DFT results

Within r²SCAN, the (001) surface of Ti2NbP [Cmcm] (ending in half a plane of Ti over Ti) is found to have a work function of 3.47 eV.

a Sc5AsSe4(011) slab [Immm, no. 71] (terminated by half a layer of Sc, with Se, Sc, Se, Sc and As beneath) was studied in r²SCAN, where its outer atoms move out from slab middle (Sc) equals -0.36 Å.

Within r2SCAN with HSE06 band edges, F(O) in GeAs2O4 [P2_1/c, no. 14] (4e site at (0.17, 0.7, 0.52), most favorable growth conditions for the defect) (remark: further charges may be stable) is found to have a formation energy with Fermi level in mid gap of 1.17 eV.

Within r2SCAN+rVV10 with HSE06 band edges, Cl(S) in Ga2TeS4 [I4/m, no. 87] (remark: further charges may be stable) is found to have a zero phonon line (electron capture at charge 0) of 1.34 eV, a relaxation energy (electron capture at charge 0) of 1.34 eV, a mean phonon energy (electron capture at charge 0) of 12 meV, a lower bound on the Huang Rhys factor (electron capture at charge 0) of 113.4 and a classical barrier to nonradiative capture (electron capture at charge 0) of 0.00 eV.

Within r2SCAN+rVV10 with HSE06 band edges, Te4O9 [R-3, no. 148] (remark: only lower bounds) is found to have a p type limit above valence band of 1.01 eV and a n type limit below conduction band of 0.56 eV.

Within r2SCAN+rVV10 with HSE06 band edges, Te(Sb) in wurtzite aluminum antimonide [P6_3mc, no. 186] (in the growth limit that most favours this defect) is found to have a formation energy with Fermi level in mid gap of 0.54 eV.

Within HSE, a Cd4TeSe3(110) slab [P-43m, no. 215] (Cd2Se2-terminated, with Cd2TeSe beneath, from the bulk band edges) is found to have an ionization energy of 6.06 eV.

Within r2SCAN+U, a quadruple perovskite GdCu3Fe4O12(100) slab (terminated by half a layer of O, with half a layer of Fe, half a layer of O and 2 O beneath, from the bulk band edges) is found to have an ionization energy of 6.20 eV.

Li(i) in palladium selenite [P2_1/m, no. 11] was studied in HSE, where its transition level above valence band (+1/0) equals 2.41 eV and its transition level below conduction band (+1/0) equals 0.43 eV.

The N(O)–P(Si) center in zircon-type ZrSiO4 was studied in HSE (remark: N_O–P_Si(+5) may not be converged; the host may rearrange around N_O–P_Si(+5)), where its metastable transition level above valence band (+5/+4) equals 0.65 eV and its metastable transition level below conduction band (+5/+4) equals 5.80 eV.

Within HSE, the C(N)–O(N) center in c-boron nitride is found to have a binding energy (positive if they attract) (Fermi level at the valence band's top) of -0.17 eV, a binding energy (positive if they attract) (Fermi level at mid-gap) of 0.85 eV, a binding energy (positive if they attract) (Fermi level at the conduction band's bottom) of 0.09 eV and a binding energy (positive if they attract) (between neutral defects) of 5.27 eV.

Within r2SCAN+rVV10, a zirconium triselenide(100) slab [P2_1/m, no. 11] (Se-terminated, with Se and Zr beneath, from the bulk band edges) is found to have an ionization energy of 5.24 eV.